{"formula": "(CH3)2NNH2 adsorbed on Ru(0001) precovered with trimethylenemethane at 2.9 per nm²", "case": "1.02 nm² cell, tmm: trimethylenemethane", "xc": "rev-vdW-DF2", "adsorbate net charge from Bader charge analysis [e]": 0.12, "ΔΦ (after minus before adsorption) [eV]": -0.76, "largest harmonic frequency of the adsorbed species [cm-1]": 3382}
{"formula": "Rh(CH2CHCH2)3 adsorbed on Rh(111) precovered with 3.8 NH per nm²", "case": "1.57 nm² cell", "xc": "rev-vdW-DF2", "adsorbate net charge from Bader charge analysis [e]": -0.05, "ΔΦ (after minus before adsorption) [eV]": -0.57}
{"formula": "SiH3Cl on MnP-type RhSi(011) (axes b < a < c), Si termination, precovered with 12.6 Si per nm²", "case": "1.58 nm² of surface per periodic cell", "xc": "rev-vdW-DF2", "remark": "the search may have missed a lower arrangement of the layer", "adsorbate net charge from Bader charge analysis [e]": -0.05, "ΔΦ (after minus before adsorption) [eV]": 0.01, "largest harmonic frequency of the adsorbed species [cm-1]": 2187}
{"formula": "Al bearing 2 N(CH3)2 ligands, adsorbed on the mixed Al–Ru-terminated (110) facet of RuAl", "xc": "rev-vdW-DF2", "adsorbate net charge from Bader charge analysis [e]": 0.53, "ΔΦ upon adsorption (1 adsorbate per 1.01 nm²) [eV]": -0.92, "largest harmonic frequency of the adsorbed species [cm-1]": 3072}
{"formula": "Ti(CH3CH(CH3)O)3 adsorbed on Si/Ti-terminated C54-TiSi2(131) (axes a < b < c)", "xc": "rev-vdW-DF2", "adsorbate net charge from Bader charge analysis [e]": -0.07, "ΔΦ upon adsorption (1 adsorbate per 1.84 nm²) [eV]": -0.76, "largest harmonic frequency of the adsorbed species [cm-1]": 3022}
{"formula": "adsorbed H2 on Mo(321) with preadsorbed CO at 9.0 per nm²", "case": "1.11 nm² of surface per periodic cell", "xc": "rev-vdW-DF2", "remark": "the layer has a lower arrangement that the search missed; the search may have missed a lower arrangement of the layer", "adsorbate net charge from Bader charge analysis [e]": 0.00, "ΔΦ (after minus before adsorption) [eV]": -0.07, "largest harmonic frequency of the adsorbed species [cm-1]": 3400}
{"formula": "MoCl3 adsorbate on the silicon-terminated (110) face of Mo3Si already covered by 17.7 additional silicon atoms per square nanometer", "case": "1.35 nm² of surface per periodic cell", "xc": "rev-vdW-DF2", "remark": "the surface itself rearranges; an adsorbed state may be short-lived; the search may have missed a lower arrangement of the layer", "adsorbate net charge from Bader charge analysis [e]": -1.29, "ΔΦ (after minus before adsorption) [eV]": 0.43, "largest harmonic frequency of the adsorbed species [cm-1]": 299}
{"formula": "Co(tmeda)Cl2 adsorbed on Co/Si-terminated CoSi(100) precovered with 3.8 I per nm²", "case": "1.56 nm² cell, tmeda: tetramethylethylenediamine", "xc": "rev-vdW-DF2", "remark": "the search may have missed a lower arrangement of the layer", "adsorbate net charge from Bader charge analysis [e]": -0.10, "ΔΦ (after minus before adsorption) [eV]": -0.93, "largest harmonic frequency of the adsorbed species [cm-1]": 3064}
{"formula": "CH3 adsorbed on H-terminated Si(111), with one H on each top Si atom", "case": "non-dissociative adsorption, θ = 0.87 nm⁻²", "xc": "r2SCAN+rVV10", "remark": "at best metastable, as a reacted form is lower in r2SCAN+rVV10; a bond of the surface opens; some Bader basins are ill defined", "Q_Bader(adsorbate), net [e]": -0.67}
{"formula": "CH3C(CH3)NC(CH2)NCH(CH2)CH2 adsorbed on the (010) surface of NiSi with mixed Ni/Si termination (lattice parameters b < a < c)", "xc": "rev-vdW-DF2", "adsorbate net charge from Bader charge analysis [e]": -2.72, "ΔΦ upon adsorption (1 adsorbate per 1.73 nm²) [eV]": -0.63, "largest harmonic frequency of the adsorbed species [cm-1]": 3194}
{"formula": "adsorbed N2H4 on bare Ti(0001)", "case": "non-dissociative adsorption, θ = 0.84 nm⁻²", "xc": "r2SCAN+rVV10", "remark": "the slab's magnetism is unchecked; the slab's magnetism is probably much exaggerated; at best metastable, as a reacted form is lower in r2SCAN+rVV10; some Bader basins are ill defined", "Q_Bader(adsorbate), net [e]": -0.08}
{"formula": "SiH4 on Ni-terminated δ-Ni2Si(100) (b < a < c setting) with 2.9 PF3 nm⁻² preadsorbed", "case": "1.05 nm² of surface per periodic cell", "xc": "rev-vdW-DF2", "adsorbate net charge from Bader charge analysis [e]": 0.08, "ΔΦ (after minus before adsorption) [eV]": -0.06, "largest harmonic frequency of the adsorbed species [cm-1]": 2185}
{"formula": "CH2 adsorbate on the Ir(111) slab with a pre-existing adlayer of 1.9 Cp rings/nm²", "case": "1.61 nm² of surface per periodic cell", "xc": "rev-vdW-DF2", "remark": "an adsorbed state may be short-lived; the layer has a lower arrangement that the search missed", "adsorbate net charge from Bader charge analysis [e]": -0.26, "ΔΦ (after minus before adsorption) [eV]": -0.02, "largest harmonic frequency of the adsorbed species [cm-1]": 2960}
{"formula": "NH2 adsorbed on Al/Ni-terminated NiAl(110) precovered with 6.4 NH per nm²", "case": "0.94 nm² cell", "xc": "rev-vdW-DF2", "adsorbate net charge from Bader charge analysis [e]": -0.69, "ΔΦ (after minus before adsorption) [eV]": -0.23, "largest harmonic frequency of the adsorbed species [cm-1]": 3424}
{"formula": "NbI5(ads) on NbSi2(10-12) (Si-term., 3.3 N(CH3)2/nm² preadsorbed)", "case": "1.53 nm² of surface per periodic cell", "xc": "rev-vdW-DF2", "remark": "the search may have missed a lower arrangement of the layer", "adsorbate net charge from Bader charge analysis [e]": -0.76, "ΔΦ (after minus before adsorption) [eV]": 1.16, "largest harmonic frequency of the adsorbed species [cm-1]": 210}
{"formula": "Ta(CH3)3Cl2 on the Si-terminated (10-12) surface of TaSi2 precovered with 7.9 Cl/nm²", "case": "1.53 nm² of surface per periodic cell", "xc": "rev-vdW-DF2", "remark": "the surface itself rearranges; the layer rearranges into a lower form than its reference; may include a further rebuilding of the surface", "adsorbate net charge from Bader charge analysis [e]": 0.01, "ΔΦ (after minus before adsorption) [eV]": -0.09, "largest harmonic frequency of the adsorbed species [cm-1]": 3033}
{"formula": "Ta(NH)I3_ad on N-term. ε-TaN(10-11)", "xc": "rev-vdW-DF2", "remark": "a pose with a barely broken bond is lower; some starts fell apart, so it may be short-lived", "adsorbate net charge from Bader charge analysis [e]": -0.52, "ΔΦ upon adsorption (1 adsorbate per 1.12 nm²) [eV]": 0.41, "largest harmonic frequency of the adsorbed species [cm-1]": 3375}
{"formula": "pyrrole adsorbed on bare monoclinic ZrO2(-111)", "case": "non-dissociative adsorption, θ = 0.75 nm⁻²", "xc": "r2SCAN+rVV10", "Q_Bader(adsorbate), net [e]": 0.06, "vacuum level shift ΔE_vac due to adsorption [eV]": -0.29}
{"formula": "adsorbed SiH2CH3 on the Si-terminated tetragonal-phase WSi2(112) slab with a preadsorbed CO coverage of 9.6 nm⁻²", "case": "1.24 nm² of surface per periodic cell", "xc": "rev-vdW-DF2", "remark": "the surface itself rearranges; the layer rearranges into a lower form than its reference; the layer has a lower arrangement that the search missed; the search may have missed a lower arrangement of the layer; may include a further rebuilding of the surface; the layer is metastable", "adsorbate net charge from Bader charge analysis [e]": 0.42, "ΔΦ (after minus before adsorption) [eV]": -0.46, "largest harmonic frequency of the adsorbed species [cm-1]": 3048}
{"formula": "SiMe3Cl adsorbed on bare TiC(100)", "case": "coverage 0.82 per nm², intact", "xc": "r2SCAN+rVV10", "remark": "at best metastable, as a reacted form is lower in r2SCAN+rVV10", "Q_Bader(adsorbate), net [e]": -0.05, "change in surface work function due to the adsorbate [eV]": -0.68}
{"formula": "AlH3(N(CH3)3) adsorbed on Al-terminated γ-TiAl(110) precovered with 3.7 CH3CH(CH3)O per nm²", "case": "1.37 nm² of surface per periodic cell", "xc": "rev-vdW-DF2", "remark": "the layer rearranges into a higher form than its reference, and a lower one may exist; it may split as it lands; the search may have missed a lower arrangement of the layer", "adsorbate net charge from Bader charge analysis [e]": -1.11, "ΔΦ (after minus before adsorption) [eV]": -0.50, "largest harmonic frequency of the adsorbed species [cm-1]": 3070}
{"formula": "AlCl3 adsorbed on Al/Sc-terminated Al3Sc(111) precovered with 2.5 (MeCp) per nm²", "case": "2.03 nm² of surface per periodic cell", "xc": "rev-vdW-DF2", "remark": "the surface itself rearranges; the layer rearranges into a higher form than its reference, and a lower one may exist; an adsorbed state may be short-lived; it may split as it lands; may include a further rebuilding of the surface", "adsorbate net charge from Bader charge analysis [e]": -0.94, "ΔΦ (after minus before adsorption) [eV]": 0.34, "largest harmonic frequency of the adsorbed species [cm-1]": 449}
{"formula": "HNMe2 adsorbed on GaN(0001), with H on three in four of the top Ga atoms", "case": "non-dissociative adsorption, θ = 0.95 nm⁻²", "xc": "r2SCAN+rVV10", "remark": "the slab has an unscreened polarization field; a bond of the surface opens", "Q_Bader(adsorbate), net [e]": 0.12, "vacuum level shift ΔE_vac due to adsorption [eV]": -1.11}
{"formula": "InMe3 adsorbed on chlorinated α-Al2O3(0001), with 5.1 terminal Cl and 5.1 bridging OH per nm²", "case": "non-dissociative adsorption, θ = 0.73 nm⁻²", "xc": "r2SCAN+rVV10", "remark": "at best metastable, as a reacted form is lower in r2SCAN+rVV10", "Q_Bader(adsorbate), net [e]": 0.05, "vacuum level shift ΔE_vac due to adsorption [eV]": -0.47}